Computed values

## (101)-oriented alpha-cristobalite SiO2 with a silanol number of 4.9 OH/nm2 (all single silanols), reaction In-O-H* + ZnEt2 → In-O-ZnEt* + C2H6 (next cycle's ligand exchange; following O-H* + InMe3 → O-InMe2* + CH4 and then O-InMe2* + H2O → O-InMe(OH)* + CH4 and then O-InMe(OH)* + H2O → O-In(OH)2* + CH4; the grafted In is bonded to one O and one OH of the surface), slab area 1.63 nm² per cell
r²SCAN+rVV10 results
remark: other bonds change too; the starting surface has a lower form
newly formed Zn–O bond distance in the final state: 2.12 Å